Computed values

Crystal, Space group, Functional, Result
ZrRh3In2, Cmmm, DFT (r2SCAN), mean Bader charge (Zr) 1.70 e; mean Bader charge (Rh) -0.93 e; mean Bader charge (In) 0.55 e
NaAlI4, Pnma, r2SCAN+rVV10, mean Bader charge (Na) 0.88 e; mean Bader charge (Al) 2.19 e; mean Bader charge (I) -0.77 e
Al4Au3MgBa2, P-4m2, DFT (r2SCAN), mean Bader charge (Ba) 1.22 e; mean Bader charge (Mg) 1.37 e; mean Bader charge (Au) -2.32 e; mean Bader charge (Al) 0.79 e
ZnCu2SiSe4, I-42m, DFT (r2SCAN), mean Bader charge (Cu) 0.41 e; mean Bader charge (Zn) 0.83 e; mean Bader charge (Si) 2.07 e; mean Bader charge (Se) -0.93 e
SrAl2B28, P1, DFT (r2SCAN), mean Bader charge (Sr) 1.41 e; mean Bader charge (Al) 2.40 e; mean Bader charge (B) -0.22 e
Ga6AgSr, P4/mmm, DFT (r2SCAN), mean Bader charge (Sr) 1.38 e; mean Bader charge (Ag) -0.57 e; mean Bader charge (Ga) -0.14 e
Nb7Li3O19, P6_3/m, DFT (r2SCAN), mean Bader charge (Li) 0.91 e; mean Bader charge (Nb) 2.93 e; mean Bader charge (O) -1.22 e
NpCu2K2S4, C2/m, DFT (r2SCAN), mean Bader charge (K) 0.82 e; mean Bader charge (Cu) 0.47 e; mean Bader charge (Np) 1.97 e; mean Bader charge (S) -1.13 e